Compound  System  Functional  Remark  Mean length of the stretching bonds [Å]
Si(100)-(2×1), with one H on each dimer atom  band of the Si-Si stretch of Si bonded to C, two O and Si (mixed with the motion of the slab's own bonds; one mode per cell) at the reacting site after the step Si-H* + Si(nPr)(OMe)3 → Si-Si(nPr)(OMe)2* + MeOH, 1.2 nm² cell  rev-vdW-DF2  the product may have lower forms  2.366
amorphous SiO2 with 4.1 OH/nm²  band of the antisymmetric C-H stretch of CH3 bonded to N (mixed with the antisymmetric C-H stretch of CH3 bonded to Si; the higher in wavenumber of 2 such; 2 modes per cell) at the reacting site after the step O-H* + SiMe3(NMe2) → O-SiMe2(NMe2)* + CH4, lateral cell size 1.5 nm²  r2SCAN+rVV10  one small patch, and a learned potential made the glass; the product may have lower forms  1.091